formula; space group; case; functional; unit-cell edge length a [Å]; average bond length at the dopant site (16 nearest neighbors) [Å]; change in cell volume per atom [%]
CaScZn₄; F-43m; hafnium-on-scandium substitution, on 1 of 4 sublattice sites; DFT-r2SCAN; 7.526; 3.136; -0.560